Calculated properties

With HSE06, we obtain for Ga$_{3}$Zn$_{3}$Hf (space group R$\bar{3}$m, no. 166) (-1.5% (0001) biaxial strain) a computed electronic band gap of 0.00 eV.
Calculations on Ga2AlAs3 (space group I-4m2) (-2.4% biaxial strain in the (001) plane) with r2SCAN yield an atomic volume of 22.2 Å^3/atom.
With PET-OMat-S (machine-learned potential), we obtain for μ-Co$_{7}$Nb$_{6}$ (-1% axial strain in the [0001] direction) a strain energy per atom of 1.276 meV atom⁻¹ and a tension-positive uniaxial stress of -2.917 GPa.
Calculations on Cs2InH4F (space group P4/mmm) with r2SCAN yield a heat of formation of -0.72 eV/atom.